First-principles data

substrate-free (0001) slab of 6 cation planes cut from hexagonal La2O3 (space group P-3m1), indexed on a 3.9 × 3.9 × 6.1 Å cell, 2×2 cell, bare, doped with 1 Al for La per 53 Å² cell, dopants in the second cation layer by PBEsol on r2SCAN+rVV10 geometries (remark: not checked against measurements) -> solution energy (taking up corundum and giving off hexagonal La2O3) 1.212 eV per Al, dopant-induced shift in the vacuum-level step ΔE_vac (dopant side minus far side) 0.55 eV
a free-standing (-111) film of 6 cation layers cut from monoclinic (P21/c) HfO2, with 2 H2O taken up on each face, doped with 2 Al for Hf and 1 O vacancy per 44 Å² cell, dopants in the second cation layer by LDA on r2SCAN+rVV10 geometries (remark: not checked against measurements) -> Al incorporation energy with corundum as the source and monoclinic HfO2 as the sink 1.127 eV per Al
freestanding (001)-oriented monoclinic ZrO2 (P21/c) thin film with a thickness of 6 cation layers, 2×1 cell, bare, doped with 1 Al for Zr and 1 interstitial H per 54 Å² cell, dopants in the middle layers by r2SCAN+rVV10 (remark: not checked against measurements) -> ΔE_sol(Al) (corundum + H2O in, monoclinic ZrO2 out) 0.766 eV per Al, absolute change in vacuum-level offset upon doping 0.07 eV
(0001)-cut slab of B4 (wurtzite, P63mc) GaN with 7 cationic layers and vacuum on both sides, 2×2 cell, with 3 × (OH⁻ added on the positive face and H⁺ added on the negative face), doped with 1 Al for Ga per 35 Å² cell, dopants in the outermost cation layer at the polarization's negative face by LDA on r2SCAN+rVV10 geometries (remark: not checked against measurements) -> solution energy (taking up wurtzite AlN and giving off wurtzite GaN) 0.066 eV per Al